DFT results

Task: estimate the LDA result for Li1 Nb1 Pt2 (space group P4/mmm, #123).
Answer: E_f -0.63 eV/atom

Q: What does RS-DDH give for CaK2Se2 (space group P-3m1) (+1.6% biaxial strain in the (10-10) plane)?
A: The calculated minimum direct band gap is 3.470 eV.

Q: What does r2SCAN give for Bi1 Cs3 Cu1 Rb2 Sb1 (space group R3m, #160) (at 2 GPa)?
A: The reciprocal of the direction-averaged inverse hole effective mass is 1.058 m₀.

Q: What does vdW-DF-cx give for BaLa2Ir (space group R-3m) (-0.5% biaxial strain in the (0001) plane)?
A: The average DOS within approximately ±0.2 eV of the Fermi level is 0.935 states/eV per atom, the E(ε) − E(0) is 0.366 meV atom⁻¹ and the mean in-plane stress (negative in compression) is -0.349 GPa.

Task: estimate the PBEsol result for Co6 Rh1 Ru3 (space group P3m1, #156) (+3% uniaxial strain along [1-100]).
Answer: mean transverse strain ε_trans -0.868 %

Q: What does r2SCAN give for Cs3K2AgSb2 (space group R-3m) (-1.2% biaxial strain in the (10-10) plane)?
A: The cell volume per atom is 41.2 Å3/atom.

Q: What does TM give for Al1 As1 P1 Tl1 (space group I41md, #109)?
A: The average DOS within approximately ±0.2 eV of the Fermi level is 0.364 states/eV per atom.

Task: estimate the PET-MAD-S 1.6 (machine-learned potential) result for LuAlC (space group Cmcm).
Answer: minimum optical phonon frequency ω_min at the Γ point (imaginary modes negative) 121.3 cm⁻¹

Q: What does PBEsol+DMFT give for D1a WNi4?
A: The long-time d-shell moment in the paramagnet (maximum over sites) is 0.091 μ_B, the largest instantaneous d-shell magnetic moment is 1.042 μ_B and the quasiparticle mass enhancement is 1.372.

Q: What does vdW-DF3-opt1 give for Cd1 Pb3 Se8 Zn4 (space group P3m1, #156)?
A: The calculated minimum direct band gap is 0.469 eV.

Q: What does LDA give for Ti2Nb2WRu3 (space group I4mm) (remark: doubtful: it includes the strain energy of another functional's geometry)?
A: The E_f is -0.39 eV/atom.

Task: estimate the rVV10 result for C7H10O5 (space group P1, #1) (remark: doubtful).
Answer: reciprocal of the direction-averaged inverse hole effective mass 5.190 m₀

Task: estimate the mTASK result for Br6 Cs2 K1 V1 (space group Fm-3m, #225) (no spin) (remark: doubtful: the average over energy may be far from the value at the Fermi level itself, and can even change the other way).
Answer: average DOS within approximately ±0.4 eV of the Fermi level 0.840 states/eV per atom

Task: estimate the HSE06 result for Al3 Pt2 (space group P63/mmc, #194) (at 9 GPa).
Answer: calculated band gap 0.00 eV

Q: What does r2SCAN give for Fe1 Mn1 Ta4 V2 (space group P4/mmm, #123) (remark: doubtful: it includes the strain energy of another functional's geometry)?
A: The E_f is -0.04 eV/atom.

Task: estimate the r2SCAN+D3(BJ) result for As1 Au1 Cs2 (space group Cmcm, #63).
Answer: conduction-band effective mass 0.39 m₀